Computed values

compound  space group  system  functional  density of states within about 0.4 eV of the Fermi level [states/eV per atom]
BaPt2As2  I4/mmm  Si substituting for As, 1 in 10  mBEEF  0.431